{"compound": "beta-KSiH3", "space_group": "Pnma", "method": "diffusion Monte Carlo on cohesion (with LDA's fixed nodes)", "atomisation energy per atom calculated with diffusion QMC [eV/atom]": 2.73}
{"compound": "RbAlSiO4", "space_group": "Pna21", "method": "diffusion Monte Carlo on cohesion (with LDA's fixed nodes)", "atomisation energy per atom calculated with diffusion QMC [eV/atom]": 5.985}
{"compound": "aluminum oxyfluoride (AlOF)", "space_group": "Pnma", "method": "diffusion Monte Carlo on cohesion (with LDA's fixed nodes)", "atomisation energy per atom calculated with diffusion QMC [eV/atom]": 5.975}
{"compound": "antimony selenobromide (SbSeBr)", "space_group": "Pnma", "method": "diffusion Monte Carlo on cohesion (with LDA's fixed nodes)", "atomisation energy per atom calculated with diffusion QMC [eV/atom]": 2.66}